First-principles data

Q: What does ωB97X-D3(BJ) give for gaseous TeMe(NCO)⁻ (doublet, anion of: (isocyanato)(methyl)tellurium)?
A: The Hirshfeld charge on Te is -0.16 e, the net Hirshfeld charge on the Me ligand is -0.12 e, the Hirshfeld charge on the isocyanato ligand is -0.72 e, the Hirshfeld spin on Te is 0.77, the net Hirshfeld spin population (α − β) on Me is 0.04 and the Hirshfeld spin population on the isocyanato ligand is 0.20.

Q: What does r2SCAN+rVV10 give for an MFM capacitor at V = 0 (film: Pca21 Hf0.5Zr0.5O2 (001), both electrodes: Mo (110)) (8 cation planes thick, ordered alloy, bcc Mo strained to fit the film, abrupt single-domain model, polarization counted from cubic fluorite, with Y in place of all the outermost cations and 1/2 O removed for each outermost cation at its top interface, at the bottom electrode) (remark: this method missed its lab check; includes any change in the interface's bonding)?
A: The ferroelectric modulation of the electron barrier height (polarisation away from minus towards the electrode) is 0.13 eV, the electron barrier for polarization away from the electrode minus that for polarization toward it, with the difference scaled to a thick film is 0.18 eV and the effective charge-screening length l_eff is 0.015 Å.

Task: estimate the r²SCAN result for a Zn atom (bonded to 4 O; to 5 O without the defect; 3.07 Å from the defect) at an O vacancy (charge +2; the missing O was bonded to 1 In and 3 Zn; nearest metals Zn at 1.9 Å, In at 2.1 Å, Zn at 2.2 Å, Zn at 3.1 Å and Zn at 3.2 Å) in amorphous In-Zn-O with In:Zn = 1:1 (remark: such values missed their lab check; a learned potential made the glass).
Answer: electric quadrupole interaction constant C_Q(⁶⁷Zn) -35.9 MHz and asymmetry parameter of the nuclear quadrupole interaction 0.38

Task: estimate the PBE0-D3(BJ)//ωB97X-D3(BJ) result for the gas-phase dissociative electron attachment e⁻ + FeCl3 → FeCl2 + Cl⁻ (remark: not checked against measurements).
Answer: thermodynamic energy threshold E_thr at 0 K -1.13 eV

Q: What does ωB97X-D3(BJ) give for gaseous AcOH (name: acetic acid)?
A: The shortest bond distance r(C–H) is 1.087 Å, the longest C-H bond is 1.092 Å, the distance between the C atoms is 1.503 Å, the shortest bond distance r(C–O) is 1.202 Å, the longest C-O bond is 1.353 Å and the d(O-H) is 0.968 Å.

Q: What does transition-state theory on optB88-vdW//r2SCAN+rVV10 give for benzenethiol adsorbed on SiOCH, modeled as methylated amorphous SiO2 with 2.8 Si-CH3 and 1.4 OH per nm² (supercell area 1.45 nm², p_gas = 10 Pa) (remark: not checked against measurements; one patch of a glass that a learned potential made; the slab may have a lower form)?
A: The log10(equilibrium coverage) of the molecularly adsorbed species at 250 °C, as a fraction of sites and with reactions neglected is -3.9.

Q: What does rev-vdW-DF2 give for Mo(PhEt) adsorbed on Mo(321) (PhEt: ethylbenzene)?
A: The shortest Mo-Mo bond length at the adsorbate/surface interface is 2.40 Å, the minimum bond length from adsorbed-species carbon to surface molybdenum is 2.19 Å, the minimum bond length from adsorbed-species hydrogen to surface molybdenum is 2.08 Å, the r_max(C–C), adsorbate-internal bonds is 1.52 Å, the intra-adsorbate C–H bond length is 1.16 Å and the intra-adsorbate Mo–C bond length is 2.64 Å.

Q: What does r²SCAN give for a Zn atom (neighbours O at 1.92, 1.93 and 1.93 Å; nearest metal Zn at 2.91 Å; 2.05 Å from the defect) at an O vacancy (charge +1; the missing O was bonded to 4 Zn; nearest metals Zn at 1.8 Å, Zn at 2.0 Å, Zn at 2.1 Å, Ga at 2.9 Å and Zn at 3.0 Å) in amorphous Ga-Zn-O with Ga:Zn = 1:2 (remark: a learned potential made the glass; this form is never the stable one in HSE06)?
A: The local s spin magnetization inside the PAW sphere is 0.013 electrons, the spin-up minus spin-down p occupancy of the atom's PAW sphere is 0.016 electrons and the d-projected spin population within the atomic PAW sphere is 0.006 electrons.

Task: estimate the scalar-relativistic CCSD(T) result for an isolated neutral Na–Ba atom pair (energies in the center-of-mass system, classical scattering by the repulsive branch of the lowest state identified) (remark: not checked against measurements; less sure, as one determinant describes the pair poorly).
Answer: momentum-transport cross section for collisions at 100 eV 4.00 Å², momentum-transport cross section for collisions at 300 eV 2.26 Å², momentum-transport cross section for collisions at 1000 eV 1.14 Å² and momentum-transport cross section for collisions at 3000 eV 0.530 Å²

Task: estimate the r2SCAN+rVV10 result for initially clean Si(100)-p(2×2) with buckled dimers after adsorption of 6.8 H atoms per nm² (lateral cell area of 1.18 nm²) (remark: this method missed its lab check on level shifts).
Answer: shift of the vacuum level from the unmodified surface, relative to the potential deep in the slab -0.41 eV

Task: estimate the harmonic transition-state theory on optB88-vdW//rev-vdW-DF2 result for the reaction Cu(hfac)(cod)* + H* → Cu(cod)* + Hhfac* on Al-terminated θ-CuAl2(001) (Hhfac: hexafluoroacetylacetone (enol), cod: 1,5-cyclooctadiene, hfac: hexafluoroacetylacetonate) (remark: the same calculation in rev-vdW-DF2 missed its lab check on barriers; the barrier may be far too high, as the path may not begin at the reactant's lowest pose; only an estimate, as no saddle converged).
Answer: log10 of the reverse reaction rate per site in s⁻¹ at unit coverages and 300 °C 1.4

Q: What does HSE06 on r2SCAN geometries give for an In atom (bonded to 4 O; to 5 O without the defect; 2.37 Å from the defect) at an O vacancy holding one H (charge +1; as H on metal; the missing O was bonded to 4 In; nearest metals In at 2.0 Å, In at 2.1 Å, In at 2.4 Å, In at 2.4 Å and In at 3.7 Å) in amorphous In2O3 (remark: such values missed their lab check, which had only other elements; a learned potential made the glass; the sign means little, as η is near 1)?
A: The ¹¹⁵In NMR quadrupolar coupling parameter C_Q is 239 MHz.